Calculated properties

formula & system & functional & remark & desorption energy (E_des) of the etch product [eV] \\
\hline
clean Cu2O(111) surface & reaction CuCl(py)* + H* (on O) → Cu vacancy holding 1 H + CuCl(py)(g) (py = pyridine) at a top Cu atom (originally bonded to 1 O), 1.24 nm² cell & RPBE//r2SCAN+rVV10 & not checked against measurements; its electronic state is in doubt & 0.74 \\
HfF4(-111) slab & reaction HfCl* + 3 F* → Hf vacancy + HfF3Cl(g) at a top Hf atom (originally bonded to 6 F), 1.78 nm² cell & ωB97M-V//r2SCAN+rVV10 & not checked against measurements & 2.92 \\